Simulation summary

B8N8O6Ti3 in P-3 by r²SCAN -> ΔHf -2.02 eV atom⁻¹
Ti3W2Pt2C4 (titanium tungsten platinum carbide) in R-3m by r²SCAN -> mean atomic volume 11.7 Å³ per atom
Mg3NiO4 (magnesium nickel oxide) in Pmmn by r2SCAN+U (remark: the magnetic order is undecided) -> maximum atomic magnetic moment μ_max 1.67 μ_B, saturation magnetization 0.00 T, energy of the lowest non-ferromagnetic order relative to the ferromagnetic state 0.0 meV per magnetic atom
GeSi3Ti2 in Pmma by r²SCAN -> theoretical density 4.77 g/cm³, decomposition energy (negative if stable) 29 meV/atom, E_coh per atom 5.05 eV atom⁻¹, total DOS at the Fermi energy 0.23 per eV per atom
HfTiO4 (hafnium titanium oxide) in P2/c, (111) face by r²SCAN -> surface energy γ 1.26 J/m2
Ta2ReN (tantalum rhenium nitride) in R-3m, (10-17) face by r²SCAN -> surface energy γ 2.16 J/m2
Zr2Ni6Rh intermetallic in C2/m, (100) face by r²SCAN -> surface energy γ 2.24 J/m2
Ba7HgO28Sr6 in P1, (02-1) face by r²SCAN -> surface energy γ 0.37 J/m2
YGa6 intermetallic in P4/nbm by r²SCAN -> ΔHf -0.34 eV atom⁻¹
Ta3Pd5Te2 (tantalum palladium telluride) in Amm2, (001) face by RPBE -> DFT (RPBE) adsorption energy for H* -0.62 eV
Mg5Re2N8 (magnesium rhenium nitride) in Pm, interstitial Cu (Cu_i) by r²SCAN -> net spin moment change of the simulation cell after inserting one copper atom 0.98 μ_B
Zr2Al3Pb2C3 (zirconium aluminum lead carbide) in P63/mmc, nonmagnetic calculation by r2SCAN+rVV10 -> theoretical density 7.47 g/cm³, E_coh per atom 5.60 eV atom⁻¹, total DOS at the Fermi energy 0.264 per eV per atom
Zn2GeTe4 in P-3m1, (10-16) surface by r2SCAN+rVV10 -> surface energy γ 0.19 J/m2
Cu27O28PdSr13Y in P1 by B3LYP -> theoretical density 5.29 g/cm³
NaTaSe2 (sodium tantalum selenide) in P-6m2 by r2SCAN+rVV10 -> shear modulus 44 GPa, elastic modulus (E) 109 GPa
TlNdS2 (thallium neodymium sulfide) in R-3m by HSE06 (remark: 4f levels left out) -> calculated direct gap Eg^dir 3.01 eV, calculated fundamental gap including spin–orbit effects 2.15 eV